## GaAs (F-43m, No. 216), Ge_As at the As core of the Lomer edge dislocation, Burgers vector 1/2⟨110⟩, line along ⟨110⟩, glide plane (001), core structure: 5/7 ring, one defect per 16.0 Å of line
dielectric-dependent r2SCAN hybrid on r2SCAN geometries results
remark: the same calculation in r2SCAN missed its lab check in Si; includes the potential of a charged line, which depends on the cell; the crystal between the cell's cores is strongly sheared
segregation energy to the dislocation for charge state -1, sign chosen so that positive means attraction: 0.78 eV

## GaN (P6₃mc, No. 186), O interstitial at a threading edge dislocation, Burgers vector 1/3⟨11-20⟩, line along [0001], glide plane (1-100), core structure: 5/7 ring, one defect per 10.4 Å of line
HSE06 on r2SCAN geometries results
remark: the same calculation in r2SCAN missed its lab check in Si
segregation energy to the dislocation for charge state 0, sign chosen so that positive means attraction: 4.07 eV